Ta2CSi (space group Pmc2_1) | r2SCAN+D3(BJ) | density of states within about 0.2 eV of the Fermi energy: 0.279 states/eV per atom
BaCa2LaNi (space group P4/mmm) | GGA-PBEsol | density of states within about 0.2 eV of the Fermi energy: 0.960 states/eV per atom | Voigt–Reuss–Hill shear modulus: 15.63 GPa | Hill Young's modulus E_H: 39.34 GPa | elastic constant C11: 48.35 GPa | elastic constant C12: 10.06 GPa | elastic constant C13: 17.22 GPa
InBPAs (space group Pmm2) | r²SCAN | density of states within about 0.2 eV of the Fermi energy: 0.019 states/eV per atom
Ta4W (space group R-3m), -4.5% strain along [11-20], no Poisson relaxation | HSE06 | density of states within about 0.2 eV of the Fermi energy: 0.804 states/eV per atom | E(ε) − E(0): 40.02 meV atom⁻¹ | tension-positive uniaxial stress: -16.86 GPa